{"formula": "K2IrC2", "sg": "P-3m1, No. 164", "xc": "r²SCAN+rVV10", "net moment [μB per atom]": 0.0}
{"formula": "Ra2AcTaO6", "sg": "R-3", "xc": "r²SCAN", "net moment [μB per atom]": 0.0}